compound  space group  case  theory  result
Sn2Ge2SeTe3  Cm, No. 8  uniaxial strain ε = -1.5% along [001]  PBE  theoretical band gap 0.28 eV
beta-brass (CuZn)  Pm-3m  -  PET-OMAD-S (machine-learned potential)  energy relative to the CuPt type structure -22.27 meV/atom